Calculated properties

- Ca₃Al₃SbSi₂O₁₄ (P321, no. 150), Cuᵢ center: the study of a defect (r2SCAN, against HSE06's band edges) defect's formation energy in mid-gap, under the growth that favours it 2.09 eV, interstitial's formation energy in mid-gap, from its element 2.09 eV
- CuGaTeSe (I212121), Ni on Cu's site: the study of a defect (r2SCAN+rVV10, against HSE06's band edges) defect's formation energy in mid-gap, under the growth that favours it 0.62 eV